| compound | space group | case | functional | result |
|---|---|---|---|---|
| Ti5NbCu6 | Immm | - | PBEsol | density of states within about 0.4 eV of the Fermi level 1.004 states/eV per atom |
| TaW7 | P4/mmm | -1% biaxial strain in the (100) plane | EAM (force field) | volume 15.9 Å³ per atom |